Computed values

Crystal & Space group & Theory & Calculated Eg [eV] \\
\hline
K₄BeP₂ & R3̄m & hybrid DFT (HSE06) & 1.8 \\
CdSiF6 & R-3 & r²SCAN+rVV10 & 5.9 \\
BaPbF₆ (barium hexafluoroplumbate) & R3̄m & hybrid DFT (HSE06) & 5.3 \\
HgBrCl & Pnma & hybrid DFT (HSE06) & 3.6 \\
TiTaV₂C₄ & I4/mmm & DFT (r2SCAN) & 0.0 \\
NaNbS₂ & P6₃/mmc & HSEsol & 1.1 \\
Hf3Nb2Ge3 & P63/mcm & DFT (r2SCAN) & 0.0 \\
Y₄Pt₃ & I4̄3d & DFT (PBE) & 0.0 \\